Simulation summary

At the r2SCAN+rVV10 level, one N2 molecule in organosilicate glass (SiCOH) with one methyl group to each Si (modelled as Si22C22O33H66) (at one cell's bottleneck, centred 1.54 Å from the nearest atom of the undisturbed glass, closest contact N to H 2.46 Å, at the transition state) (remark: the glass is a bond-switching model; the gas only turns or shifts at the saddle; the top is approximate, as no saddle converged) shows an overall charge on the molecule by Bader partitioning of -0.02 e, a bond length r of the molecule of 1.112 Å, a max. atomic displ. (host atoms) of 2.17 Å and a strain energy stored in the glass of 0.47 eV.
At the ωB97M-V/SMD//B3LYP-D4 level, aqueous-phase acidic hydrolysis of the silicon–nitrogen bond by H3O⁺ in silicon nitride modeled as the Si(NH2)2(OH)-NH2 cluster (3 further explicit waters, etchant at 1 mol/L, associative path) (remark: this method missed its lab check; the change with temperature is unreliable; ωB97M-V's Si-N barriers are far below those from measured etch rates) shows a Gibbs free energy of activation ΔG‡ at 80 °C for the greatest climb from the reactants or any previously reached minimum of 32.6 kJ mol⁻¹, a log10 of the per-bond transition state theory rate in s⁻¹ at 80 °C in 1 M etchant of 8.0, a Gibbs free energy of activation ΔG‡ at 160 °C for the greatest climb from the reactants or any previously reached minimum of 31.3 kJ mol⁻¹ and a log10 of the per-bond transition state theory rate in s⁻¹ at 160 °C in 1 M etchant of 9.2.